- LuY₂N₃ (space group Imm2, #44): DFT-r2SCAN formation energy -1.7 eV per atom
- Ta5Rh (space group P4/mmm), +2% biaxial strain in the (001) plane, other dimensions held: PET-OMat-S (machine-learned potential) frequency of the lowest Γ-point optical mode (negative values denote imaginary frequencies) 59.67 cm-1
- La₂AgF₈ (space group C2/m, #12): PET-MAD-S 1.6 (machine-learned potential) formation energy -3.6 eV per atom
- YZrPd2 (space group Amm2): r2SCAN+SOC (remark: doubtful: it includes the strain energy of another functional's geometry) formation energy -0.8 eV per atom
- TaZn3 (space group P-6m2), on the lattice of TaAu3: rMS-RPBEl calculated band gap Eg 0.0 eV
- CsZnBiF₆ (space group P312, #149): r2SCAN+D4 frequency of the lowest Γ-point optical mode (negative values denote imaginary frequencies) -60.84 cm-1, average high-frequency dielectric constant 2.222, long-wavelength refractive index n∞ averaged over polarisation directions 1.491, optical birefringence (extraordinary minus ordinary) -0.081
- Ga2Se2Te (space group I41md), +1% uniaxial strain along [001], other dimensions held: DFT-PBEsol calculated band gap Eg 1.6 eV
- Co₄As₂P₂SeS₃ (space group P1, #1): PBE0-1/3 cell volume per atom 14 A^3/atom
- Sr₃SeTe₂ (space group P3̄m1, #164): DFT-r2SCAN cell volume per atom 35 A^3/atom
- HfZr₃O₈ (space group C222, #21): r2SCAN+D3(BJ)-ATM electron effective mass 0.65 mₑ
- Fe₂CuAl₃ (space group P4/mmm, #123), uniaxial strain ε = +0.75% along [110]: DFT-PBEsol DOS within ~0.2 eV of EF 0.783 states/eV per atom, degree of spin polarisation around EF -27.74 %, maximum local spin moment 0.185 μB, strain energy Es 0.560 meV atom⁻¹, tension-positive uniaxial stress 2.057 GPa
- Ni₅Al₃ (space group Cmmm, #65), biaxially strained by +2% in the (010) plane: EAM (force field) (remark: without LO-TO splitting) highest phonon wavenumber at q = 0 (without LO–TO splitting) 391 cm-1